r2SCAN run on VCoGe in F4̄3m, #216 finished: largest longitudinal e = 1.92 C/m², largest longitudinal d = 9.3 pC/N, largest shear d = 16.2 pC/N, size of hydrostatic d = 0.0 pC/N, largest longitudinal g = 24.5 mV m/N, largest thickness coupling k2 = 3.0 %
r2SCAN run on Zn3BeSe4 in I-42m finished: largest longitudinal e = 0.04 C/m², largest longitudinal d = 0.4 pC/N, largest shear d = 0.9 pC/N, size of hydrostatic d = 0.0 pC/N, largest longitudinal g = 5.4 mV m/N, largest thickness coupling k2 = 0.0 %
r2SCAN+U and HSE06 run on TmCrO₄ in I4₁22, #98 finished: largest longitudinal e = 0.00 C/m², largest longitudinal d = 0.0 pC/N, largest shear d = 2.4 pC/N, size of hydrostatic d = 0.0 pC/N, largest longitudinal g = 0.0 mV m/N, largest thickness coupling k2 = 0.0 %
r2SCAN+U+rVV10 and HSE06 run on MoOF₃ in Cm, #8 finished: largest longitudinal e = 5.50 C/m², largest longitudinal d = 28.7 pC/N, largest shear d = 30.8 pC/N, size of hydrostatic d = 15.2 pC/N, largest longitudinal g = 72.3 mV m/N, largest thickness coupling k2 = 39.1 %
r2SCAN run on InGeF₇ in P2₁, #4 finished: largest longitudinal e = 0.26 C/m², largest longitudinal d = 1.5 pC/N, largest shear d = 4.8 pC/N, size of hydrostatic d = 1.1 pC/N, largest longitudinal g = 19.8 mV m/N, largest thickness coupling k2 = 1.2 %
r2SCAN run on Ca4DyO(BO3)3 in Cm finished: largest longitudinal e = 0.86 C/m², largest longitudinal d = 7.2 pC/N, largest shear d = 12.9 pC/N, size of hydrostatic d = 2.6 pC/N, largest longitudinal g = 69.3 mV m/N, largest thickness coupling k2 = 4.1 %
r2SCAN run on LaYCu₂O₂S₂ in P4mm, #99 finished: largest longitudinal e = 0.95 C/m², largest longitudinal d = 18.9 pC/N, largest shear d = 47.8 pC/N, size of hydrostatic d = 2.2 pC/N, largest longitudinal g = 87.1 mV m/N, largest thickness coupling k2 = 3.4 %
r2SCAN and HSE06 run on SrIrTeO6 in P312 finished: largest longitudinal e = 0.10 C/m², largest longitudinal d = 1.3 pC/N, largest shear d = 3.0 pC/N, size of hydrostatic d = 0.0 pC/N, largest longitudinal g = 13.6 mV m/N, largest thickness coupling k2 = 0.1 %
r2SCAN run on Zr₂NiRuBi₂ in I4̄2d, #122 finished: largest longitudinal e = 0.76 C/m², largest longitudinal d = 7.0 pC/N, largest shear d = 13.0 pC/N, size of hydrostatic d = 0.0 pC/N, largest longitudinal g = 27.4 mV m/N, largest thickness coupling k2 = 1.2 %
r2SCAN run on CaAlSiO₄(OH) in P2₁2₁2₁, #19 finished: largest longitudinal e = 0.11 C/m², largest longitudinal d = 0.7 pC/N, largest shear d = 2.6 pC/N, size of hydrostatic d = 0.0 pC/N, largest longitudinal g = 8.4 mV m/N, largest thickness coupling k2 = 0.1 %
r2SCAN+rVV10 and r2SCAN run on SrCuPS₄ in I4̄, #82 finished: largest longitudinal e = 0.39 C/m², largest longitudinal d = 19.9 pC/N, largest shear d = 95.7 pC/N, size of hydrostatic d = 0.0 pC/N, largest longitudinal g = 173 mV m/N, largest thickness coupling k2 = 3.2 %
r2SCAN run on Hf₃Ni₄Sb₄ in I4̄2m, #121 finished: largest longitudinal e = 0.04 C/m², largest longitudinal d = 0.2 pC/N, largest shear d = 0.8 pC/N, size of hydrostatic d = 0.0 pC/N, largest longitudinal g = 1.3 mV m/N, largest thickness coupling k2 = 0.0 %
r2SCAN run on Na₃Ca₃AlP₄ in P6₃mc, #186 finished: largest longitudinal e = 0.46 C/m², largest longitudinal d = 6.4 pC/N, largest shear d = 8.3 pC/N, size of hydrostatic d = 0.5 pC/N, largest longitudinal g = 47.5 mV m/N, largest thickness coupling k2 = 1.7 %
r2SCAN+rVV10 and r2SCAN run on Cd₃Zn₂TeSe₄ in Imm2, #44 finished: largest longitudinal e = 0.15 C/m², largest longitudinal d = 2.8 pC/N, largest shear d = 5.4 pC/N, size of hydrostatic d = 0.6 pC/N, largest longitudinal g = 30.6 mV m/N, largest thickness coupling k2 = 0.3 %
r2SCAN run on K2TiSi3O9 in R3 finished: largest longitudinal e = 0.57 C/m², largest longitudinal d = 6.7 pC/N, largest shear d = 11.5 pC/N, largest longitudinal g = 69.5 mV m/N, largest thickness coupling k2 = 3.2 %, largest shear thickness coupling k2 = 4.6 %
r2SCAN run on Zn2SnGeN4 in Pmn21 finished: largest longitudinal e = 0.83 C/m², largest longitudinal d = 3.6 pC/N, largest shear d = 5.6 pC/N, size of hydrostatic d = 0.3 pC/N, largest longitudinal g = 33.3 mV m/N, largest thickness coupling k2 = 2.0 %
r2SCAN run on BaAg2SiSeS3 in P1 finished: largest longitudinal e = 0.20 C/m², largest longitudinal d = 4.7 pC/N, largest shear d = 13.1 pC/N, size of hydrostatic d = 2.3 pC/N, largest longitudinal g = 43.4 mV m/N, largest thickness coupling k2 = 0.6 %
r2SCAN+U and HSE06 run on CrGeNbO₆ in P4₂nm, #102 finished: largest longitudinal e = 0.98 C/m², largest longitudinal d = 3.7 pC/N, largest shear d = 8.6 pC/N, size of hydrostatic d = 1.9 pC/N, largest longitudinal g = 18.9 mV m/N, largest thickness coupling k2 = 1.4 %
r2SCAN+rVV10 and r2SCAN run on BaAg2SiTe2Se2 in C2 finished: largest longitudinal e = 0.51 C/m², size of hydrostatic d = 9.8 pC/N, largest longitudinal g = 146 mV m/N, largest thickness coupling k2 = 4.6 %, largest clamped film e31f = 0.54 C/m², largest harvesting figure = 2.0 GPa
r2SCAN+rVV10 and r2SCAN run on HfSeS in P3m1, #156 finished: largest longitudinal e = 0.21 C/m², largest longitudinal d = 2.7 pC/N, largest shear d = 5.1 pC/N, size of hydrostatic d = 0.9 pC/N, largest longitudinal g = 10.9 mV m/N, largest thickness coupling k2 = 0.2 %
r2SCAN+rVV10 and r2SCAN run on Ba2MgSb2 in Cmc21 finished: largest longitudinal e = 0.45 C/m², largest longitudinal d = 20.1 pC/N, largest shear d = 30.5 pC/N, size of hydrostatic d = 3.7 pC/N, largest longitudinal g = 139 mV m/N, largest thickness coupling k2 = 3.6 %
r2SCAN run on Zn2GeSe4 in I-4 finished: largest longitudinal e = 0.10 C/m², largest longitudinal d = 1.4 pC/N, largest shear d = 2.8 pC/N, size of hydrostatic d = 0.0 pC/N, largest longitudinal g = 15.5 mV m/N, largest thickness coupling k2 = 0.1 %
r2SCAN run on SrLaMgTaO6 in Pc finished: largest longitudinal e = 0.34 C/m², largest longitudinal d = 1.8 pC/N, largest shear d = 3.1 pC/N, size of hydrostatic d = 0.9 pC/N, largest longitudinal g = 8.7 mV m/N, largest thickness coupling k2 = 0.2 %
r2SCAN run on Mg₄P₆N₁₂Se in I4̄3m, #217 finished: largest longitudinal e = 0.36 C/m², largest longitudinal d = 1.9 pC/N, largest shear d = 3.3 pC/N, size of hydrostatic d = 0.0 pC/N, largest longitudinal g = 28.6 mV m/N, largest thickness coupling k2 = 0.7 %
r2SCAN+rVV10 and HSE06 run on ZnMnAl₄Se₈ in P4̄, #81 finished: largest longitudinal e = 0.14 C/m², largest longitudinal d = 2.0 pC/N, largest shear d = 4.5 pC/N, size of hydrostatic d = 0.0 pC/N, largest longitudinal g = 28.5 mV m/N, largest thickness coupling k2 = 0.3 %
r2SCAN and HSE06 run on BaCu₂(TeO₃)₂Cl₂ in P2₁, #4 finished: largest longitudinal e = 0.14 C/m², largest longitudinal d = 2.8 pC/N, largest shear d = 6.8 pC/N, size of hydrostatic d = 2.0 pC/N, largest longitudinal g = 33.9 mV m/N, largest thickness coupling k2 = 0.3 %
r2SCAN run on Ag₂HgSiS₄ in I4̄2m, #121 finished: largest longitudinal e = 0.37 C/m², largest longitudinal d = 9.4 pC/N, largest shear d = 22.1 pC/N, size of hydrostatic d = 0.0 pC/N, largest longitudinal g = 77.5 mV m/N, largest thickness coupling k2 = 1.2 %
r2SCAN run on Mg2VO3(PO4) in Cm finished: largest longitudinal e = 2.18 C/m², largest longitudinal d = 24.3 pC/N, largest shear d = 26.8 pC/N, size of hydrostatic d = 9.8 pC/N, largest longitudinal g = 136 mV m/N, largest thickness coupling k2 = 21.6 %
r2SCAN run on chalcopyrite ZnGeN₂ finished: largest longitudinal e = 0.44 C/m², largest longitudinal d = 1.5 pC/N, largest shear d = 2.7 pC/N, size of hydrostatic d = 0.0 pC/N, largest longitudinal g = 16.5 mV m/N, largest thickness coupling k2 = 0.6 %
r2SCAN run on ordered Cd₀.₂₅Zn₀.₇₅Se in P4̄3m, #215 finished: largest longitudinal e = 0.07 C/m², largest longitudinal d = 1.0 pC/N, largest shear d = 1.7 pC/N, size of hydrostatic d = 0.0 pC/N, largest longitudinal g = 11.2 mV m/N, largest thickness coupling k2 = 0.0 %
r2SCAN run on Al₄GeS₇ in Pmn2₁, #31 finished: largest longitudinal e = 0.47 C/m², size of hydrostatic d = 7.8 pC/N, largest thickness coupling k2 = 6.3 %
r2SCAN+U and HSE06 run on BaSr2Mn2Si4O14 in C2 finished: largest longitudinal e = 0.47 C/m², largest longitudinal d = 12.3 pC/N, largest shear d = 30.2 pC/N, size of hydrostatic d = 1.1 pC/N, largest longitudinal g = 139 mV m/N, largest thickness coupling k2 = 1.7 %